DFT results

NiAs-type AlP [P63/mmc] by HSE06 → lowest optical-branch frequency at the BZ center (negative for an imaginary mode) 182.8 cm⁻¹
LaCo3Pd2 [Cmmm] by PBEsol → lowest optical-branch frequency at the BZ center (negative for an imaginary mode) 78.10 cm⁻¹
stannite Cu2HgGeS4 [I-42m], uniaxial [110] strain of -2.25%, laterally clamped by PBEsol → lowest optical-branch frequency at the BZ center (negative for an imaginary mode) 40.65 cm⁻¹
fct CoPt, +2% [001] uniaxial strain by r2SCAN → lowest optical-branch frequency at the BZ center (negative for an imaginary mode) 148.6 cm⁻¹
chalcopyrite copper gallium sulfide [I-42d], -3% [110] uniaxial strain by HSE06 → lowest optical-branch frequency at the BZ center (negative for an imaginary mode) 80.14 cm⁻¹
Ga4NP2Sb [R3m] by PBEsol → lowest optical-branch frequency at the BZ center (negative for an imaginary mode) 38.38 cm⁻¹
InGa3PBi3 [Amm2] by r2SCAN → lowest optical-branch frequency at the BZ center (negative for an imaginary mode) 16.76 cm⁻¹
RbK3Na2As2 [P3m1], -1% uniaxial strain along [11-20] by HSE06 → lowest optical-branch frequency at the BZ center (negative for an imaginary mode) 49.75 cm⁻¹
MgScPtAu [F-43m] by HSE06 → lowest optical-branch frequency at the BZ center (negative for an imaginary mode) 63.30 cm⁻¹
Ca2PdO4 [Cmmm] by PBEsol → lowest optical-branch frequency at the BZ center (negative for an imaginary mode) 128.7 cm⁻¹, average high-frequency dielectric constant 4.848, directionally averaged long-wavelength refractive index 2.202
NaGaAs [C2/m] by WC → lowest optical-branch frequency at the BZ center (negative for an imaginary mode) 79.47 cm⁻¹
InGeTe2 [R-3m], -1.5% (0001) biaxial strain by PBEsol → lowest optical-branch frequency at the BZ center (negative for an imaginary mode) 74.27 cm⁻¹, basal-plane resistivity due to electron-phonon scattering at room temperature 34.53 μΩ·cm, ρ_ph(300 K) along c 33.69 μΩ·cm, electron-phonon coupling constant λ 0.765, electronic mean free path at room temperature 4.878 nm